At the rev-vdW-DF2 level, the saddle-point configuration for an inward F hop at the Nb(110) surface (1.6 F atoms/nm², between its most stable site up to 2.15 Å deep and that 2.15 to 4.3 Å deep) shows a F vib. freq. (fixed host, lower of 2 modes ⊥ to path) of 205 cm-1 and a vibrational wavenumber of F in the frozen host (upper of two modes normal to the path) of 576 cm-1.

According to rev-vdW-DF2, atomic F on the Cu(100) surface (the most weakly bound atom of an adsorbed layer of 10.2 F atoms/nm² (6 per cell), with the others left on the surface, most stable site) has a F vibrational frequency (lowest of three modes, frozen lattice) of 100 cm-1, a middle of the three vibrational frequencies of F (host atoms fixed) of 139 cm-1 and a highest of the three vibrational frequencies of F (host atoms fixed) of 309 cm-1.

According to rev-vdW-DF2, the atomic F adsorbate on the Pd(111) slab (the most weakly bound atom of an adsorbed layer of 5.0 F atoms/nm² (3 per cell), with the others left on the surface, most stable site) has a F vibrational frequency (lowest of three modes, frozen lattice) of 57 cm-1, a middle of the three vibrational frequencies of F (host atoms fixed) of 107 cm-1 and a highest of the three vibrational frequencies of F (host atoms fixed) of 305 cm-1.

At the rev-vdW-DF2 level, the transition state for diffusion of F into the Al-terminated Al3Ti(110) surface (1.4 F atoms/nm², between its most stable site up to 2.15 Å deep and that 2.15 to 5 Å deep) shows a F vib. freq. (fixed host, lower of 2 modes ⊥ to path) of 217 cm-1 and a vibrational wavenumber of F in the frozen host (upper of two modes normal to the path) of 355 cm-1.

At the rev-vdW-DF2 level, subsurface interstitial F under the Mo(111) surface (1.9 F atoms/nm², most stable site up to 2.15 Å deep) shows a F vibrational frequency (lowest of three modes, frozen lattice) of 156 cm-1, a middle of the three vibrational frequencies of F (host atoms fixed) of 271 cm-1 and a highest of the three vibrational frequencies of F (host atoms fixed) of 403 cm-1.

According to rev-vdW-DF2, the transition state for diffusion of F into the Si-terminated hexagonal MoSi2(10-11) surface (the most weakly bound atom of an adsorbed layer of 9.8 F atoms/nm² (7 per cell), with the others left on the surface, between its most stable site on the surface and that up to 2.15 Å deep) (remark: a whole plane shifted sideways, so it may depend on the slab's size; the saddle leads to a state with another adatom moved) has a F vib. freq. (fixed host, lower of 2 modes ⊥ to path) of 262 cm-1 and a vibrational wavenumber of F in the frozen host (upper of two modes normal to the path) of 343 cm-1.

According to r²SCAN, one additional F atom incorporated in an amorphous TaC matrix (in one cell, at the highest saddle of the easiest endless path, with nearby atoms Ta 1.97, Ta 2.12, C 2.15 Å away) (remark: a learned potential made the glass; no mode is imaginary here, as the unstable one also moves the host) has a F vibrational frequency (frozen host, lowest of three modes) of 156 cm-1, a F vibrational frequency (host atoms fixed, middle of three modes) of 397 cm-1 and a highest of the three F vibrational frequencies with host atoms fixed of 615 cm-1.

According to r²SCAN, one additional F atom incorporated in an amorphous Ta₇₅Si₂₅ matrix (in one cell, at the most stable site, with nearby atoms Ta 2.18, Ta 2.18, Ta 2.23, Ta 2.25 Å away) (remark: a learned potential made the glass) has a F vibrational frequency (frozen host, lowest of three modes) of 309 cm-1, a F vibrational frequency (host atoms fixed, middle of three modes) of 346 cm-1 and a highest of the three F vibrational frequencies with host atoms fixed of 386 cm-1.